Calculated properties

r²SCAN+U run on Li4Co3O7 (P-1) finished: mean Bader charge (Li) = 0.90 e, mean Bader charge (Co) = 1.54 e, mean Bader charge (O) = -1.17 e
DFT (r2SCAN) run on AmF₇Si (P2₁) finished: mean Bader charge (Am) = 2.41 e, mean Bader charge (Si) = 3.43 e, mean Bader charge (F) = -0.83 e
DFT (r2SCAN) run on Au₃C₃Ta₂Ti₄ (C2/c) finished: mean Bader charge (Ti) = 1.59 e, mean Bader charge (Ta) = 1.58 e, mean Bader charge (Au) = -1.13 e, mean Bader charge (C) = -2.05 e
DFT (r2SCAN) run on GaGe₁₁La₂Mn₁₂ (Cm) finished: mean Bader charge (La) = 1.38 e, mean Bader charge (Mn) = 0.43 e, mean Bader charge (Ga) = -0.18 e, mean Bader charge (Ge) = -0.70 e
r²SCAN+rVV10 run on BaCaMnS₃ (Cmcm) finished: mean Bader charge (Ba) = 1.50 e, mean Bader charge (Ca) = 1.50 e, mean Bader charge (Mn) = 1.09 e, mean Bader charge (S) = -1.36 e
r²SCAN+U run on PbCo3(P2O7)2 (P21/c) finished: mean Bader charge (Pb) = 1.57 e, mean Bader charge (Co) = 1.49 e, mean Bader charge (P) = 3.87 e, mean Bader charge (O) = -1.54 e
DFT (r2SCAN) run on Ni₆Sb (R3̄m) finished: mean Bader charge (Ni) = -0.06 e, mean Bader charge (Sb) = 0.36 e
r²SCAN+rVV10 run on Br₄CaPb (C2/m) finished: mean Bader charge (Ca) = 1.56 e, mean Bader charge (Pb) = 1.19 e, mean Bader charge (Br) = -0.69 e
DFT (r2SCAN) run on In₈PdSr₂ (P4/mmm) finished: mean Bader charge (Sr) = 1.24 e, mean Bader charge (Pd) = -0.89 e, mean Bader charge (In) = -0.20 e
DFT (r2SCAN) run on Ga₅RhTi₆ (Immm) finished: mean Bader charge (Ti) = 1.05 e, mean Bader charge (Rh) = -1.62 e, mean Bader charge (Ga) = -0.93 e
DFT (r2SCAN) run on Ir5Zn (P4/mmm) finished: mean Bader charge (Ir) = -0.11 e, mean Bader charge (Zn) = 0.53 e
DFT (r2SCAN) run on Rh₂SiZn₂ (P4/mbm) finished: mean Bader charge (Rh) = -1.02 e, mean Bader charge (Zn) = 0.44 e, mean Bader charge (Si) = 1.15 e